When a Pt atom occupying an Al lattice site (Pt(Al)) in wurtzite AlN (P6_3mc) (charge +1, spin 1, about C3v symmetry, nucleus: Al with 4 N at 1.88 to 1.94 Å, 3.22 Å from the atom with the most spin, mean of 3 alike) is calculated with DD-PBE0 on HSE06 geometries (remark: the isotropic part lacks core polarization), the isotropic ²⁷Al HFCC is 4.08 MHz and the ²⁷Al dipolar hyperfine coupling b (A_∥ = a_iso + 2b) is 0.55 MHz.
When the Ga–Ge complex (Ga(Al)–Ge(Al)) in α-Al2O3 (charge 0, spin 1/2, about C3 symmetry, nucleus: Al with 6 O at 1.84 to 1.99 Å, 3.47 Å from the atom with the most spin, mean of 3 alike) is calculated with HSE06 (remark: this charge is never the stable one; the isotropic part lacks core polarization), the isotropic ²⁷Al HFCC is 3.49 MHz and the ²⁷Al dipolar hyperfine coupling b (A_∥ = a_iso + 2b) is 0.74 MHz.